Computed values

r2SCAN+rVV10 run on Cs2SnBi2 in Ibam finished: volume per atom = 48.8 A^3/atom
AFQMC on cohesion (with the RPA's size correction) run on monoclinic SnSbSe in C2/m finished: AFQMC cohesive energy = 3.149 eV per atom, correlation fraction of the cohesive energy (E_coh^corr/E_coh) = 62 %
HSE run on tetragonal barium tungsten oxide finished: calculated E_g (direct) = 6.39 eV, calculated E_g^SOC = 6.29 eV
r2SCAN+rVV10 run on orthorhombic Si2Te in Pmmn finished: volume per atom = 25.1 A^3/atom